DFT results

| formula | case | functional | remark | result |
|---|---|---|---|---|
| SiCl4 on clean NiAl(110) | non-dissociative adsorption, θ = 1.08 nm⁻² | r2SCAN+rVV10 | at best metastable, as a reacted form is lower in r2SCAN+rVV10 | E_def(surface) 0.00 eV; molecular deformation energy on adsorption 0.00 eV; interaction energy of the strained adsorbate and surface in the distortion/interaction analysis -0.37 eV; E_ads,nl (nonlocal dispersion part of the adsorption energy) -0.28 eV; zero-point vibrational energy difference upon adsorption 0.01 eV; highest adsorbate harmonic frequency 616 1/cm |
| RuCp2 adsorbed on bare monoclinic WO3(001) | non-dissociative adsorption, θ = 0.92 nm⁻² | r2SCAN+rVV10 | the gap nearly closes, so it's sensitive to the cell and method | E_def(surface) 0.04 eV; molecular deformation energy on adsorption 0.02 eV; interaction energy of the strained adsorbate and surface in the distortion/interaction analysis -0.93 eV; E_ads,nl (nonlocal dispersion part of the adsorption energy) -0.46 eV |
| AlEt3 adsorbed on Si(100)-(2×1), with one H on each dimer atom | coverage 0.85 per nm², intact | r2SCAN+rVV10 | - | E_def(surface) 0.03 eV; molecular deformation energy on adsorption 0.08 eV; interaction energy of the strained adsorbate and surface in the distortion/interaction analysis -0.78 eV; E_ads,nl (nonlocal dispersion part of the adsorption energy) -0.43 eV |
| NF3 adsorbed on bare Ti(0001) | coverage 0.84 per nm², intact | r2SCAN+rVV10 | the slab's magnetism is unchecked; the slab's magnetism is probably much exaggerated; at best metastable, as a reacted form is lower in r2SCAN+rVV10 | E_def(surface) 0.04 eV; molecular deformation energy on adsorption 0.00 eV; interaction energy of the strained adsorbate and surface in the distortion/interaction analysis -0.34 eV; E_ads,nl (nonlocal dispersion part of the adsorption energy) -0.18 eV; zero-point vibrational energy difference upon adsorption -0.01 eV; highest adsorbate harmonic frequency 852 1/cm |
| Pt(MeCp)Me3 adsorbed on a free monolayer of MoS2, with one top S in 16 missing | non-dissociative adsorption, θ = 0.72 nm⁻² | r2SCAN+rVV10 | a bond of the surface opens | E_def(surface) 0.00 eV; molecular deformation energy on adsorption 0.03 eV; interaction energy of the strained adsorbate and surface in the distortion/interaction analysis -0.66 eV; E_ads,nl (nonlocal dispersion part of the adsorption energy) -0.52 eV |
| BH3 adsorbed on hydroxylated anatase TiO2(001), with 4.7 terminal OH per nm² | coverage 0.78 per nm², intact | r2SCAN+rVV10 | the real surface's reconstruction is left out; at best metastable, as a reacted form is lower in r2SCAN+rVV10 | E_def(surface) 0.38 eV; molecular deformation energy on adsorption 0.92 eV; interaction energy of the strained adsorbate and surface in the distortion/interaction analysis -2.56 eV; E_ads,nl (nonlocal dispersion part of the adsorption energy) -0.15 eV; zero-point vibrational energy difference upon adsorption 0.15 eV; highest adsorbate harmonic frequency 2560 1/cm |
| hexafluorobutadiene adsorbed on bare α-quartz SiO2(0001), closed by siloxane bridges | non-dissociative adsorption, θ = 0.70 nm⁻² | r2SCAN+rVV10 | - | E_def(surface) 0.00 eV; molecular deformation energy on adsorption 0.06 eV; interaction energy of the strained adsorbate and surface in the distortion/interaction analysis -0.52 eV; E_ads,nl (nonlocal dispersion part of the adsorption energy) -0.34 eV |
| benzene adsorbed on fluorinated monoclinic HfO2(-111), with 18.3 F per nm² | coverage 0.76 per nm², intact | r2SCAN+rVV10 | the surface is metastable, as it has a lower form | E_def(surface) 0.04 eV; molecular deformation energy on adsorption 0.00 eV; interaction energy of the strained adsorbate and surface in the distortion/interaction analysis -0.61 eV; E_ads,nl (nonlocal dispersion part of the adsorption energy) -0.36 eV |